Computed values

Q: What does transition-state theory on optB88-vdW//r2SCAN+rVV10 (no better than guessing on published processes) give for the initial uptake of RuO4 after the inhibitor trimethoxy(phenyl)silane (100 Pa; a layer with a one-molecule gap in each cell wherever it stays) on bare TiN(100) against amorphous SiO2 terminated by 4.1 OH per nm² (precursor at 10 Pa) (remark: r2SCAN+rVV10 missed its lab check on sticking probabilities; first steps on ideal surfaces, not a film's selectivity; one patch of a glass that a learned potential made; the limits are for a further step that takes 1 s or no time; the slab has a lower form; this approach missed its lab check on selectivity; uptake on TiN(100) may be too high)?
A: The lower-bound estimate of the decadic logarithm of the uptake-rate ratio of TiN(100) to SiO2 at 150 °C is 10.1 and the upper bound on log10(r_TiN(100)/r_SiO2) at 150 °C is 22.2.